First-principles data

Task: estimate the r2SCAN meta-GGA result for magnesium tungstate [Pbcn] (at 600 K).
Answer: ω at 50% κph accumulation (100 nm grains) 81 cm^-1 and ω at 90% κph accumulation (100 nm grains) 328 cm^-1

Q: What does r2SCAN meta-GGA give for the copper magnesium aluminum selenide CuMg2AlSe4 [I-42m] (at 300 K)?
A: The ω at 50% κph accumulation (100 nm grains) is 47 cm^-1 and the ω at 90% κph accumulation (100 nm grains) is 122 cm^-1.